Calculated properties

DFT (r2SCAN) predicts that Co3 Ge2 (P4/mmm) has a mass per unit volume of 8.961 g/cc, an average nearest-neighbor distance of 2.483 Å, a unit-cell parameter a of 2.897 Å, a cell length c of 14.23 Å and an average nearest-neighbor distance at the 8-coordinate Ge site of 2.501 Å.

DFT-PBEsol gives Bi2 Cl1 S3 Sc1 Se1 (Cm) (biaxial ε∥ = +1.5%, (001) plane) (remark: doubtful: it relaxed to a cell whose proportions differ from the given one's by over 8%) an elastic strain energy of 3.267 meV per atom and a mean in-plane stress (negative in compression) of 1.664 GPa.

RPA@r2SCAN predicts that N1 Nb1 Ti1 (P4/nmm) has a formation energy per atom of -1.13 eV/atom.

PET-MAD-S 1.6+D3(BJ) (machine-learned potential) predicts that ordered LiIn0.5Ga0.5S2 (I-42m) has a bulk modulus B0 of 48 GPa.

DFT (r2SCAN) gives Cd1 La1 P1 Se1 (R-3m) (at the lattice parameters of LaCdPS) a C33 of 92.24 GPa, a C44 of 33.91 GPa, a Poisson's ratio (Voigt–Reuss–Hill average) of 0.343, a longitudinal wave speed cL in a polycrystal of 4.223 km/s, a polycrystalline shear wave velocity of 2.065 km/s and a Debye temperature from elastic wave velocities of 236.0 K.

DFT (r2SCAN) gives Fe7InCN (P4/nmm) a net magnetization of 1.66 μ_B/atom.

r2SCAN+rVV10 gives SnGe2C (P3m1) an average DOS within approximately ±0.2 eV of the Fermi level of 0.302 states/eV per atom.

B3LYP predicts that AgCuAl2Se4 (Pmm2) has a calculated electronic band gap of 2.16 eV.